First-principles data

compound & space group & case & method & average volume per atom [Å^3/atom] \\
\hline
MgGa$_{6}$Al & #123 & at a pressure of 5 GPa & r2SCAN+rVV10 & 16.1 \\